Computed values

α-As2Te3 (C2/m), interstitial W by r2SCAN+rVV10 (remark: this charge state isn't settled) -> nearest-neighbour W–Te distance, charge state +4 2.52 Å, nearest-neighbour W–As distance, charge state +1 2.54 Å, nearest-neighbour W–As distance, charge state 0 2.50 Å